Simulation summary

crystal  symmetry  theory  remark  magnetic moment per atom [Bohr magnetons per atom]
Mn3Rh4O11H  #187  r2SCAN meta-GGA  the magnetic order is undecided  0.00